stannite Cu2ZnSiTe4 [I-42m, tetragonal], Ti incorporated on the Zn sublattice (Ti_Zn), 1 out of 5 / HSE06 hybrid DFT (remark: doubtful: it includes the strain energy of another functional's geometry) / ΔE_sub -0.05 eV
Ca2Nb3O8 [C2/m], Bi substituting for Nb (site 2 of 2), 1 in 6 / MACE-MPA-0 (machine-learned potential) / ΔE_sub 3.28 eV